Simulation summary

Compound	Space group	Method	Calculated a<sub>V</sub> (lowest direct gap) [eV]	Slope of ln(magnetic moment) vs. ln(volume)	Bulk modulus under hydrostatic loading [GPa]
monoclinic AgMo(SO<sub>4</sub>)<sub>2</sub>	C2/m, no. 12	r2SCAN+U	0.63	0.00	31.3